DFT results

[DFT (PBEsol)] diamond cubic Si (Fd-3m), interstitial As, charge +1 (remark: from a small supercell, whose images affect the defect strongly): nearest-neighbor As–Si distance = 2.38 angstrom, spring constant for stretching between arsenic and the closest silicon atom = 7.0 eV/Å², distance from As to each of its 2nd to 4th closest Si neighbours = 2.49 angstrom, k_stretch(As–Si) for the 2nd–4th closest Si atoms to As = 4.3 eV/Å², separation between arsenic and its 5th closest neighboring silicon atom = 2.91 angstrom, k_stretch(As–Si) for the 5th nearest Si = 1.1 eV/Å²
[HSE06 hybrid DFT] β-trisilicon tetranitride (#176), substitutional As impurity at the N site (As_N), N Wyckoff position 6h, defect charge +2, As displaced on relaxation, similar to a close interstitial-vacancy pair: interatomic distance between As and the closest of the silicon atoms neighboring it or its unrelaxed position = 2.30 angstrom, As–Si stretching force constant for the nearest Si among the neighbors of As and of its initial site = 12.2 eV/Å², interatomic distance from As to its 2nd nearest Si among the neighbours of As and of its original site = 2.34 angstrom, As–Si stretching force constant for the 2nd nearest Si atom among the neighbors of As and of its initial site = 9.1 eV/Å², interatomic distance between As and the closest of the nitrogen atoms neighboring it or its unrelaxed position = 2.38 angstrom, As–N stretching force constant for the nearest N among the neighbors of As and of its initial site = -1.4 eV/Å²